Calculated properties

Ba5La3Te8 in R-3m by r2SCAN+rVV10 -> reflectance at 450 nm 23 %, reflectance at 550 nm 14 %, reflectance at 633 nm 10 %, reflectance at 650 nm 9 %
Mg2HfTiRh4 in P4/mmm by r²SCAN -> reflectance at 450 nm 49 %, reflectance at 550 nm 36 %, reflectance at 633 nm 50 %, reflectance at 650 nm 54 %
Tl2BiSbSe4 in Imma by r2SCAN+rVV10 -> reflectance at 450 nm 64 %, reflectance at 550 nm 58 %, reflectance at 633 nm 54 %, reflectance at 650 nm 53 %
Heusler Co2MnSi in Fm-3m by r²SCAN -> reflectance at 450 nm 52 %, reflectance at 550 nm 39 %, reflectance at 633 nm 37 %, reflectance at 650 nm 37 %